{"compound": "monoclinic NbO4Rh(010) slab", "space_group": "P2/c", "system": "thickness t = 5.7 Å", "method": "HISS", "IP [eV]": 8.82}